Simulation summary

PET-OMAD-S (machine-learned potential) gives SnGe3Se4 in Pmmm a heat of formation of -0.28 eV per atom.
BEEF-vdW gives GdCu2Ge2 in I4/mmm, no. 139 (remark: doubtful: it includes the strain energy of another functional's geometry) a heat of formation of -0.45 eV per atom.
DFT-HSE06 gives ordered SnSe0.5Te0.5 in Cm, no. 8 a calculated lowest direct band-gap energy E_dir of 1.129 eV.
HSE06+D3(BJ) gives NbWMoS6 in P3m1, no. 156 ([11-20] axis strained by +3%, remaining dimensions unchanged) a near-Fermi-level density of states (DOS, window half-width ≈ 0.2 eV) of 0.229 states/eV per atom, a total energy per atom referenced to zero strain of 10.94 meV/atom and a σ (uniaxial, tension positive) of 6.814 GPa.
PET-MAD-S 1.6 (machine-learned potential) gives HgCu5 in Amm2, no. 38 a Hill shear modulus of 27.97 GPa, a polycrystalline Young's modulus (Hill) of 77.58 GPa, an energy relative to the P-62m phase of 28.65 meV/atom, a Hill-averaged Poisson ratio of 0.387, a polycrystalline longitudinal sound velocity of 3.743 km s⁻¹ and a S-wave velocity of the polycrystalline material of 1.609 km s⁻¹.
DFT-r2SCAN gives K3SbO4 in P-43n, no. 218 an electron band mass of 0.50 m₀.
DFT (LDA) predicts that ordered MgS0.5Te0.5 in I-42d, no. 122 has a Hill shear modulus of 14.27 GPa, a polycrystalline Young's modulus (Hill) of 38.92 GPa, a C11 of 58.15 GPa, a C12 of 41.89 GPa and a C13 of 42.49 GPa.
DFT-r2SCAN gives Rb2Li2HfTe4 in C2/m, no. 12 (remark: doubtful) an electron band mass of 0.39 m₀.
PET-OMAD-S (machine-learned potential) gives YTiZrIr2 in I-4m2 a heat of formation of -0.70 eV per atom.
DFT-PBEsol predicts that MnFe2Pt2Ni5 in P4mm, no. 99 has a magnetic moment of 1.19 μB/atom.
MACE-MPA-0 (machine-learned potential) predicts that Sn3Ge12Pb in P3m1, no. 156 has a lowest Γ-point phonon frequency excluding acoustic modes (imaginary reported as negative) of 22.71 cm⁻¹.
DFT-PBEsol predicts that Ir7Al3 in C2/m has a density ρ of 17.13 g cm⁻³, a mean NN distance of 2.516 angstrom, a cell length a of 13.40 angstrom, a b-axis lattice constant of 4.076 angstrom, a c of 5.246 angstrom and a β angle of the conventional unit cell of 105.2 deg.